Simulation summary

* α-cristobalite SiO2(101) surface with 4.9 single silanols/nm², etch step (*O)SiF2(CH3) + HF(g) + H2O(g) → *OH + H2O(g) + SiF3(CH3)(g) (HF breaking the last Si-O back bond, with H2O as the proton's relay), 1.63 nm² cell: transition-state theory on HSE06-D3(BJ)//r2SCAN+rVV10 with a CCSD(T) cluster correction (remark: r2SCAN+rVV10 missed its lab check on barriers; the products lie above the transition state) log10 of the rate constant of crossing the barrier in s⁻¹ (from the adsorbed state, 25 °C) -5.1, log10 of the rate constant of crossing the barrier in s⁻¹ (from the adsorbed state, 250 °C) 2.4, log10 of the rate constant of crossing the barrier in s⁻¹ (from the adsorbed state, 600 °C) 6.3
* monoclinic hafnium dioxide, In substituting for Hf next to Ti substituting for Hf (In_Hf–Ti_Hf), in its lowest form at each charge: HSE06 (remark: not checked against measurements) change in formation energy at a hydrostatic volume change of -1.5% (charge -1, Fermi level at the valence band top) -14 meV, change in formation energy at a hydrostatic volume change of +1.5% (charge -1, Fermi level at the valence band top) 22 meV, change in formation energy at -2% biaxial strain in the (001) plane (charge -1, Fermi level at the valence band top) -95 meV, change in formation energy at +2% biaxial strain in the (001) plane (charge -1, Fermi level at the valence band top) 59 meV, change in formation energy at -1% strain under uniaxial stress along [100] (charge -1, Fermi level at the valence band top) 29 meV, change in formation energy at +1% strain under uniaxial stress along [100] (charge -1, Fermi level at the valence band top) -28 meV